First-principles data

PBE gives rhombohedral ordered GaAl₀.₅In₀.₅O₃ (R3) a static dielectric constant κ of 15.0.

r²SCAN+D3(BJ)-ATM gives neutral Nb_Mo in trigonal MoNbS₂Se₂ (P3m1) (relative to the pure elements, supercell of 24 atoms) an E_f of -0.81 eV.

SevenNet-0 (machine-learned potential) gives trigonal Tl₂TiF₆ (P3̄m1) a bulk modulus B of 25 GPa.

PBE predicts that neutral v_Mo (site 1 of 2) in trigonal TaW₂Mo₂N₅ (P3m1) (40 atoms/cell) has an average DOS within approximately ±0.4 eV of the Fermi level of 0.443 states/eV per atom.

SevenNet-0 (machine-learned potential) gives trigonal MnNbP₂ (P3̄m1) a mean atomic volume of 14.9 Å^3/atom.

r2SCAN gives PtBiTe (P213) a lattice constant a of 6.724 Å.

PBEsol predicts that the (100) surface of Cd2ZnS3 (C2) (18.0 Å film) has a mean nearest-neighbor separation of 2.371 Å, a film thickness measured between the outermost atomic centers of 16.45 Å and a minimum nearest-neighbour distance of 2.255 Å.

PBE+D3(BJ) predicts that a 2D sheet of 1T-TiSe₂ (P3̄m1) (2-layer slab) has a cleavage energy of 0.60 J/m^2.

r²SCAN+D4 gives neutral v_O (site 1 of 3) in orthorhombic Ba₂SiO₄ (relative to the pure elements, supercell of 28 atoms) an E_f of 6.25 eV.

LDA gives F_O (next to 3 V) in hexagonal WVO₄ (P6̄m2) (sublattice concentration 1/16) an average DOS within approximately ±0.4 eV of the Fermi level of 0.286 states/eV per atom, a DOS spin polarization near E_F of -7.71 %, a total magnetic moment per cell of 0.460 μ_B and a highest spin moment of any atom of 0.103 μ_B.

r2SCAN predicts that CsTl3Sn2Cl12 (P-4m2) has an electron effective mass m* of 0.52 m0.

rev-vdW-DF2 predicts that Bi substituting for Mo in WMoSeTe3 (P3m1) (1 in 4) (remark: doubtful: the moment doesn't fit the electron count, so bands are partly filled on this k-mesh) has a total magnetic moment per cell of 0.793 μ_B and a highest spin moment of any atom of 0.082 μ_B.

PBE predicts that Nb2CN (R-3m) has an average DOS within approximately ±0.2 eV of the Fermi level of 0.309 states/eV per atom and an average electron speed at the Fermi level of 7.318 10⁵ m/s.

r2SCAN gives neutral v_Be in cubic ordered BeSe₀.₇₅S₀.₂₅ (P4̄3m) (relative to the pure elements, supercell of 64 atoms) an E_f of 4.12 eV.

LDA gives C14 Laves phase NbFe₂(101̄0) (8.1 Å slab) an average DOS within approximately ±0.2 eV of the Fermi level of 1.579 states/eV per atom, a DOS spin polarization near E_F of -11.75 % and a highest spin moment of any atom of 2.032 μ_B.

HSE06 predicts that B20 RuGe(001) (P2₁3) (4.9 Å slab) has an electron work function of 5.03 eV.

PBEsol predicts that monoclinic As₂STe₂(010) (Cm) (5.9 Å slab) has an ionization potential (IP) of 4.44 eV.

PBEsol gives neutral Zn_Ti in B2 TiZn (supercell of 32 atoms, under titanium-rich conditions) an E_f of 1.04 eV.

LDA predicts that rhombohedral InAlNSb(112̄0) (R3m) (3.8 Å slab) has a surface energy of 0.38 J/m^2.

PBEsol gives cubic NbFeSb(110) (F4̄3m) (4.2 Å slab) an electron work function of 4.26 eV.

LDA predicts that monoclinic ordered CuIn₀.₅Al₀.₅O₂(010) (C2/m) (4.5 Å slab) has a surface energy of 1.25 J/m^2.

PBEsol predicts that neutral Srᵢ in tetragonal SrF₂ (I4/mmm) ((001)-oriented, in-plane biaxial strain of -2.25%, supercell size 24 atoms) has a maximum host-atom displacement of 0.311 Å.

SevenNet-l3i5 (machine-learned potential) predicts that neutral v_Ru (site 1 of 3) in orthorhombic Ru₅CuAl₆ (Cmmm) (relative to the pure elements, supercell of 24 atoms) has an E_f of 1.03 eV.

PBE+D3(BJ) predicts that B3 AlAs(110) (16.2 Å slab) has a surface energy of 0.96 J/m^2.